Calculated properties

Crystal	Space group	Theory	Theoretical E$_{gap}$ [eV]
Ti$_2$InB	P6$_3$/mmc, #194	PBE	0.00
ZrTeSe	P3m1, #156	r²SCAN+D4	0.00